| Crystal | System | Theory | W–O(carboxyl) distance [Å] | Tungsten–amine nitrogen bond length [Å] | Shortest bond length from W to oxo [Å] | Longest bond length from W to oxo [Å] | Tungsten–hydroxide bond length [Å] |
|---|---|---|---|---|---|---|---|
| aqueous [WO2(C2H4NO2)(OH)2]⁻ | distorted octahedral, singlet, ligand bound by 1 amine N and 1 carboxyl O; ligand, in any protonation state: glycinate | B3LYP-D4/C-PCM with no outer waters | 2.187 | 2.388 | 1.746 | 1.755 | 1.965 |